{"formula": "GdCuO2", "sg": "R-3m", "xc": "Meep, on r2SCAN+U with the gap of HSE06", "wire grid polariser extinction ratio (ER) at 365 nm [dB]": 0.1, "TM transmittance of the wire grid at 365 nm [%]": 96}